Simulation summary

DFT-PBE predicts that MnP-type zirconium monotelluride(0 0 1) (10.5 Å film) has a work function Φ of 3.78 eV.
DFT-r2SCAN predicts that orthorhombic WRuO4(0 1 0) (space group Cmmm) (6.8 Å film) has a work function Φ of 5.45 eV.
DFT (LDA) gives monoclinic Ni3Cd2Sn2(1 1 0) (space group C2/m) (11.6 Å film) a work function Φ of 4.41 eV.
PBE+D3(BJ) predicts that a sheet of MnBiInTe4 (space group R3m) (1 layer) (remark: doubtful) has a work function Φ of 4.91 eV.